1. InHf2N (space group R-3m, rhombohedral), uniaxially strained by +1% along [11-20]: r²SCAN DOS near E_F (about ±0.2 eV) 0.378 states/eV per atom, energy relative to the unstrained structure 1.221 meV/atom, tension-positive uniaxial stress 2.243 GPa
2. Co2PtIr2Al3 (space group Pmm2), on the lattice of Co2PtNi2Al3: r²SCAN DOS near E_F (about ±0.2 eV) 0.503 states/eV per atom, spin polarization near the Fermi level 9.28 %, highest spin magnetic moment among all atomic sites 0.949 Bohr magnetons
3. Ta3ZrC4 (space group C2/m, monoclinic), uniaxially strained by -1.6% along [100]: r²SCAN DOS near E_F (about ±0.2 eV) 0.284 states/eV per atom, energy relative to the unstrained structure 4.406 meV/atom, tension-positive uniaxial stress -7.566 GPa
4. V5S4 (space group I4/m, tetragonal), ε = +1% along [001], all other strain components zero: vdW-DF2 DOS near E_F (about ±0.2 eV) 0.683 states/eV per atom
5. ordered Cd0.2Zn0.8Se (space group I4/mmm, tetragonal): HSE DOS near E_F (about ±0.2 eV) 0.162 states/eV per atom
6. In4AgNi (space group P4/mmm, tetragonal): HSE DOS near E_F (about ±0.2 eV) 0.281 states/eV per atom
7. Cd2ZrSb (space group I-4m2, tetragonal): GGA-PBEsol DOS near E_F (about ±0.2 eV) 0.494 states/eV per atom, average v_F 4.316 10⁵ m/s, Voigt–Reuss–Hill shear modulus 43.02 GPa, E_VRH 111.6 GPa, C11 129.3 GPa, C12 85.88 GPa
8. AgSbTe2 (silver antimony telluride) (space group Amm2, orthorhombic): HSE12 DOS near E_F (about ±0.2 eV) 0.240 states/eV per atom, average v_F 7.507 10⁵ m/s